Simulation summary

Calculations on Cs$_{2}$RbAg$_{3}$P$_{2}$ [R$\bar{3}$m] with r2SCAN+rVV10 yield a volume per atom of 30.2 Å^3/atom.
With r2SCAN+rVV10, we obtain for La$_{2}$YHfAs$_{4}$ [P2/m] an intensity reflection coefficient at 450 nm of 38 %, an intensity reflection coefficient at 550 nm of 38 %, an intensity reflection coefficient at 633 nm of 36 % and an intensity reflection coefficient at 650 nm of 36 %.